First-principles data

We ran PET-MAD-S 1.6 (machine-learned potential) on Hf₂GeSiO₈ in C2/m and found that its bulk modulus is 248 GPa.
When NbW₃Se₈ in P-6m2 is calculated with GFN1-xTB (tight binding), the bulk modulus is 54 GPa.
We ran PET-MAD-S 1.6 (machine-learned potential) on BaAlSn in P-6m2 and found that its bulk modulus is 41 GPa.
We ran DFT (PBE) on Hg2SeTe in P3m1 (on the lattice of Cd2SeTe) and found that its bulk modulus is 42 GPa.
When TlGaBi₂ in P4/mmm (at the lattice parameters of TlInBi₂) is calculated with SevenNet-0 (machine-learned potential), the bulk modulus is 28 GPa.
When 1T-niobium diselenide is calculated with GFN1-xTB (tight binding), the bulk modulus is 72 GPa. Experimentally, NbSe2 (P63/mmc) has a bulk modulus of 41 GPa.
When Ru in Fm-3m is calculated with GFN1-xTB (tight binding), the bulk modulus is 214 GPa. Experimentally, Ru (P63/mmc) has a bulk modulus of 320.8 GPa (300 K).
When VMn₅Co₄ in P4/mmm is calculated with PET-OMat-S (machine-learned potential), the bulk modulus is 171 GPa.